S substituting for Co at the Σ3 (112)[1-10] symmetric tilt grain boundary in fluorite CoSi2, substituting for Co 3.2 Å from the boundary plane, one solute atom per 1.04 nm² / r2SCAN (remark: not checked against measurements) / segregation energy relative to a substitutional site in bulk CoSi2 (negative = favorable segregation): 0.82 eV
CH3CH(CH3)OH* → CH3CH(CH3)O* + H* on acac-precovered Mo(110) (2.3 acac/nm²), 1.75 nm² cell, acac: acetylacetonate / r²SCAN+rVV10//rev-vdW-DF2 (remark: the same calculation in rev-vdW-DF2 missed its lab check on clean surfaces' barriers; the layer has a lower arrangement that the search missed; any barrier to entering the layer is left out) / ETS − E(gas-phase reactant): -0.57 eV
(2×2)-O/Ru(0001), 0.25 ML in hcp hollow sites, band of the C-H stretch of CH3 bonded to three Ru (the lower in wavenumber of 2 such; one mode per cell) at the reacting site after the step AlMe3 → AlMe2* + Me*, 1.0 nm² surface cell / PBEsol (remark: the product may have lower forms) / average length of the stretching bonds: 1.165 Å
NiCl adsorbate on the Al/Ni-terminated NiAl(110) slab with a pre-existing Ni adlayer of 22.4 atoms nm⁻², supercell area of 0.94 nm² / optB88-vdW//rev-vdW-DF2 (remark: the same calculation in rev-vdW-DF2 missed its lab check on clean surfaces; the surface itself rearranges; the layer rearranges into a higher form than its reference, and a lower one may exist; an adsorbed state may be short-lived) / E_form (ref. Ni(s), HCl(g), H2(g)): -1.47 eV / ΔE_ads relative to the clean surface (positive = weaker adsorption): -0.88 eV
cubic yttrium oxide (Ia-3, No. 206), Si(Y)–H(i) complex, charge +2, on the Y site with 6 O at 2.25 to 2.33 Å, atom: Si with 4 O at 1.68 to 1.69 Å, part of the defect / PBEsol ΔSCF on r²SCAN geometries (remark: such values missed their lab check; the frozen core may make Si's shifts 10 to 20% too large) / Si 2p XPS chemical shift vs. Si on the Y site (q = +1): 0.24 eV
sphalerite zinc telluride, point defect N(Te), 1×10²⁰ cm⁻³ of defects in the -1 charge state, neglecting phonon-carrier scattering / PBEsol (partly with r²SCAN force constants) + T-matrix and Boltzmann transport (remark: the same calculation in r2SCAN missed its lab check on dopants that give free carriers; the defect's scattering is probably a little low) / lattice thermal conductivity (T = 300 K, boundary mean free path Λb = 20 nm): 2.27 W m-1 K-1 / lattice thermal conductivity (T = 300 K, boundary mean free path Λb = 100 nm): 4.54 W m-1 K-1 / lattice thermal conductivity (T = 300 K, boundary mean free path Λb = 1000 nm): 9.37 W m-1 K-1
amorphous mixed oxide of indium, gallium and zinc in the atomic proportions 10:1:1, O atom (of a hydroxyl; neighbours Zn at 2.00 Å (which has 5 O), In at 2.26 Å (6 O), In at 2.33 Å (6 O); H at 0.979 Å; 0.98 Å from the defect) at an O vacancy holding two H (charge +2; as one H on metal and a hydroxyl; the missing O was bonded to 3 In and 1 Ga; nearest metals Ga at 1.8 Å, In at 2.2 Å, In at 2.5 Å, In at 2.8 Å and In at 3.6 Å) / HSE06 ΔSCF on r²SCAN geometries (remark: a learned potential made the glass; includes a lasting rearrangement of the glass; without the cell's charged background, about 0.2 eV higher per unit of positive charge) / ΔBE(O 1s) relative to the O mean in the defect-free film: 1.50 eV
alpha-Al2O3 (R-3c), Hf on Al's site next to Zn on Al's site, charge -1, spin 1/2, about C1 symmetry, nucleus: Al with 6 O at 1.78 to 2.01 Å, 3.63 Å from the atom with the most spin / HSE06 (remark: the isotropic part lacks core polarization) / smallest-magnitude principal value of the ²⁷Al hyperfine tensor: 32.1 MHz / intermediate-magnitude principal value of the ²⁷Al hyperfine tensor: 32.1 MHz / largest-magnitude principal value of the ²⁷Al hyperfine tensor: 36.1 MHz